Calculations on a surface Ir atom (bonded to H and 9 Ir, and to C and B of the adsorbate; 0.1 Å above the adsorbate-free surface's top heavy atom; one of 3 alike) beside intact adsorbed BMe3 on bare Ir(111) (coverage 0.98 per nm²) with r²SCAN+rVV10 (remark: at best metastable, as a reacted form is lower) yield a d(Ir–H) of 1.85 Å, a smallest bond length d(Ir–Ir) of 2.71 Å, an Ir-Ir bond length (max) of 2.78 Å, a length of the Ir-C bond to the adsorbed species of 2.37 Å and a length of the Ir-B bond to the adsorbed species of 2.57 Å.